DFT results

Ge(100)-(2×1), with one SH and one H on each dimer, and every SH on the same side of the row, recoil ejection of Ge(SH) from the surface, Ge(SH) with 3 Ge-Ge bonds to the surface given a translational kick straight out along the normal, its Ge starting 2.38 Å under the highest atom, in a 1.28 nm² cell at 0 K | DFT-r2SCAN (remark: on a coarse k-mesh that may miss the band edges) | computed pre-recoil slab bandgap 1.40 eV
H-terminated Si(111) (initially one H per surface Si) with 5.2 H atoms per nm² replaced by Cl, recoil ejection of Cl from the surface, topmost Cl, bonded to 1 surface Si atom, initial velocity along the outward normal, 1.15 nm² supercell, T = 0 K | DFT-r2SCAN (remark: on a coarse k-mesh that may miss the band edges) | computed pre-recoil slab bandgap 1.42 eV
cubic indium phosphide (space group F4̄3m), (110) cleavage with H occupying interstitial sites on the fracture plane, 8.11 H/nm² (2 per primitive surface cell), charge-neutral cell, cleaved across a 2.09 Å interlayer spacing, both sides terminated by In and P, H on the relaxed cleaved surface | DFT-r2SCAN (remark: on a k-mesh that may miss the band edges) | computed slab bandgap with surface states 1.50 eV